Calculated properties

Cl-passivated Ge(100)-(2×1), one Cl per dimer atom, with 1.6 O per nm² adsorbed, reaction O(g) → O(surface), 1.28 nm² slab cell / HSE06//r²SCAN+rVV10 (remark: r2SCAN+rVV10 missed its lab check on metals; a rebuilt layer, which a real surface needn't reach) / mean differential reaction energy over the range from zero to this coverage: -5.03 eV
tetragonal SrTiO3 (I4/mcm), Tc on Ti's site, net spin 1 μB at charge +2 and 2 μB at charge +1 / HISS (remark: depends on the cell's size; may include a distortion of the host itself; such values missed their lab check) / relaxation energy in charge state +2, from the equilibrium geometry of charge state +1: 1.01 eV / mean number of phonons emitted (Huang–Rhys factor) on relaxing in charge state +2 from the charge +1 geometry: 18 / effective phonon energy ħΩ in charge state +2, along the +2/+1 configuration coordinate: 47 meV / relaxation energy in charge state +1, from the equilibrium geometry of charge state +2: 1.05 eV / mean number of phonons emitted (Huang–Rhys factor) on relaxing in charge state +1 from the charge +2 geometry: 19 / effective phonon energy ħΩ in charge state +1, along the +2/+1 configuration coordinate: 47 meV
(Si, C)-codoped rock-salt Al₀.₆₇Sc₀.₃₃N with 2.08% of the cations replaced by Si and 2.08% of the anions by C, stress-free, Al₃₁Sc₁₆SiCN₄₇ SQS supercell, one configuration / DFT (LDA) (remark: the same calculation in r2SCAN+rVV10 missed its lab check) / energy difference from the wurtzite phase, E − E_wurtzite: 27.1 meV per formula unit
uncovered (0001) face of cobalt, band of the skeletal bend at C bonded to two C, Co and N (mixed with the skeletal bend at CH bonded to two C and Co; the 2nd highest in wavenumber of 3 such; one mode per cell) at the reacting site after the step aniline → NHPh* + H* (aniline dissociates at a bond to H), 0.8 nm² per periodic cell / rev-vdW-DF2 (remark: not checked against measurements; the product may have lower forms) / IR intensity per cell from the dynamic dipole normal to the surface: 0.4 km/mol
α-cristobalite SiO₂(101) with 4.9 Q³ silanols/nm², surface O atom (bonded to Si, and to Ta of the adsorbate; 0.3 Å below the adsorbate-free surface's top heavy atom) beside the adsorbed product of the step O-TaCl4* + NH3 → O-TaCl3(NH2)* + HCl (earlier: TaCl5 binds at O-H and loses Cl as HCl), areal coverage of 0.61 per square nanometer / r²SCAN+rVV10 (remark: the product may have lower forms) / O–Si bond length: 1.64 Å / d(O–Ta_ads): 1.90 Å
splitting of adsorbed SiHCl₃ into adsorbed SiHCl₂ and one chlorine adatom on Si-terminated TaSi₂(10-12) with silicon predeposited at an areal density of 11.8 atoms/nm², slab cell with a surface area of 1.53 nm² / rev-vdW-DF2 (remark: not checked against measurements) / energy change of the surface reaction, each species adsorbed on its own: -1.07 eV
m-HfO₂, interstitial tungsten, net spin moment: 1 μB for charge +1, 0 μB for charge 0 / DFT-HSE06 (remark: the spin is unsure; the host also self-traps holes; such values missed their lab check) / 0 K emission peak width (FWHM) for capture of a VBM hole by the 0 charge state: 0.47 eV
HfSi2 (Cmcm), C49 structure, axes c < a < b, in shear on (010) along [001], other stresses relaxed / DFT-PBEsol (remark: not checked against measurements) / critical engineering shear strain at the stress peak: 19.2 %
Ta substituting for one Si atom at a depth of 0.4 Å in Si-terminated ZrSi₂(021), axes c < a < b, Ta relaxes off the site / r²SCAN+rVV10 on rescaled rev-vdW-DF2 geometries (remark: the same calculation in rev-vdW-DF2 missed its lab check on pure metals; metastable, as a structure with a displaced host atom lies lower) / E_f(Ta_Si) with respect to solid Ta and Si: 2.93 eV / segregation energy ΔE_seg referenced to a like site 5.3 Å beneath the surface (negative values favour this site): 0.05 eV
Al(CH₃)* dissociation into Al* and CH₃* on Rh(100) / rev-vdW-DF2 (remark: this method puts whole depositions too far uphill) / energy change of the surface reaction, each species adsorbed on its own: 0.23 eV
amorphous In-Zn mixed oxide with a molar In-to-Zn ratio of 1:2, H atom (of a hydroxyl; nearest O at 0.993 and 2.55 Å; its O has Zn at 1.96 Å (which has 4 O), Zn at 2.00 Å (5 O), In at 2.20 Å (6 O); H at 1.54 Å) at two interstitial H from a split H2 (charge 0; as one H on metal and a hydroxyl; the metals nearest to either H are Zn at 1.6 Å, Zn at 2.4 Å, Zn at 2.4 Å, Zn at 2.5 Å and In at 2.6 Å) / HSE06 on r²SCAN geometries (remark: such values missed their lab check, which had only other elements; a learned potential made the glass) / quadrupolar coupling C_Q(²H): 0.212 MHz / electric-field-gradient (EFG) asymmetry η: 0.06
AlNi (Pm-3m), Nb dissolved, Δμi ≤ 0 and vacancy E_f ≥ 0 as the only bounds on the rich limits, no limits from other compounds / DFT-r2SCAN (remark: this method missed its lab check; this route is in doubt) / equilibrium activation energy Q for diffusion via Ni vacancies in the Ni-rich limit, measured from its lowest-energy site: 6.17 eV / equilibrium activation energy for diffusion by the Al vacancy mechanism, relative to its most stable site (Ni-rich limit): 2.75 eV / equilibrium activation energy for diffusion by the Ni vacancy mechanism, relative to its most stable site (Al-rich limit): 3.00 eV / equilibrium activation energy Q for diffusion via Al vacancies in the Al-rich limit, measured from its lowest-energy site: 3.80 eV
Si-N bond breaking by acid hydrolysis (H₃O⁺ in water, Si3N4 cluster model SiF₃-NHSi(OH)₃), 3 additional explicit water molecules, 1 M etchant, associative mechanism / ωB97M-V/C-PCM//B3LYP-D4 (remark: this method missed its lab check) / Gibbs free energy of association of the separated reactants into the reactant complex at 25 °C: 35.2 kJ mol⁻¹ / Gibbs free energy of the first transition state (Si-O bond formation) relative to the separated reactants at 25 °C: 67.3 kJ mol⁻¹ / ΔG of the first intermediate (adduct) vs. separated reactants at 25 °C: 53.0 kJ mol⁻¹ / Gibbs free energy of the second transition state (H transfer) relative to the separated reactants at 25 °C: 75.1 kJ mol⁻¹ / free energy of intermediate 2 (an adduct) with respect to the isolated reactants at 25 °C: 73.9 kJ mol⁻¹ / relative Gibbs energy of the third transition state (hydrogen transfer, 25 °C, separated reactants = 0): 74.0 kJ mol⁻¹
amorphous Ga-Zn oxide (Ga:Zn = 1:5), Zn atom (bonded to 4 O; 3.77 Å from the defect) at an O vacancy holding two H (charge +2; as one H on metal and a hydroxyl; the missing O was bonded to 4 Zn; nearest metals Zn at 1.9 Å, Zn at 1.9 Å, Zn at 2.3 Å, Zn at 2.9 Å and Zn at 3.1 Å) / DFT-r2SCAN (remark: such values missed their lab check; a learned potential made the glass; the sign means little, as η is near 1) / electric quadrupole interaction constant C_Q(⁶⁷Zn): 18.2 MHz / electric-field-gradient (EFG) asymmetry η: 0.94
sinoite (Si₂N₂O), substitutional titanium on the silicon site, net spin moment: 0 μB for charge 0, 1 μB for charge -1 / DFT-HSE06 / acceptor level (0/-1) above Ev: 4.30 eV / acceptor level (0/-1) below Ec: 2.29 eV
amorphous 3:1:1 indium-gallium-zinc oxide, In atom (bonded to 6 O; 3.47 Å from the defect) at an O vacancy with one H 2.9 Å away (charge -1; as H on metal; the missing O was bonded to 2 In, 1 Ga and 1 Zn; the metals nearest to the vacant site are In at 1.4 Å, Ga at 1.7 Å, In at 2.5 Å, Zn at 2.5 Å and In at 3.6 Å) / DFT-r2SCAN (remark: not checked against measurements; a learned potential made the glass; metals trap two of the electrons, and in HSE06 such forms are almost never as stable as charge +1; without the cell's charged background, about 0.2 eV higher per unit of positive charge; with the core hole its sign may differ) / initial-state indium 1s core-electron binding energy minus its mean value in the film without defects: -0.05 eV / In 1s binding energy shift in the initial-state approximation, relative to the same atom without the defect: 0.03 eV